## (11-20)-oriented rhombohedral AlBN2 surface (space group #160), film thickness 8.5 Å
PBEsol+D3(BJ) results
calculated E_gap: 2.44 eV

## beta-NaFeO2-type magnesium silicon nitride
HSE06@PBE results
calculated E_gap: 5.51 eV
observed: band gap 5.6 eV (X-ray emission and absorption)